Computed values

Calculations on wulfenite (lead(II) molybdate) with r2SCAN+D4 (remark: the highest of several in any direction) yield a zone-center LO phonon frequency of 896 cm⁻¹.